DFT results

Compound	System	Method	Remark	Isotropic component of the aluminum-27 hyperfine interaction [MHz]	Axial part b of the aluminum-27 hyperfine interaction (A∥ = A_iso + 2b) [MHz]
2H-AlN	complex of a calcium atom occupying an aluminum lattice site and a gallium atom occupying an aluminum lattice site, charge +1, spin 1, about C1 symmetry, nucleus: Al with 4 N at 1.85 to 1.93 Å, 1.93 Å from the atom with the most spin	PBEsol on HSE06 geometries	the isotropic part lacks core polarization	-8.12	0.33